* amorphous-phase InGaZnO4, O atom (bonded to 1 In, 1 Ga and 1 Zn; 2.98 Å from the defect) at an O vacancy holding one H (charge +1; as H on metal; the missing O was bonded to 1 In, 1 Ga and 1 Zn; nearest metals Zn at 2.0 Å, Ga at 2.0 Å, In at 2.5 Å, Ga at 2.7 Å and Ga at 3.1 Å): DFT-r2SCAN (remark: not checked against measurements; a learned potential made the glass; without the cell's charged background, about 0.2 eV higher per unit of positive charge; with the core hole its sign may differ) initial-state chemical shift of the O 1s binding energy from its mean in the defect-free film -0.16 eV, ΔEB(O 1s, initial state) with respect to the same site in the defect-free cell 0.12 eV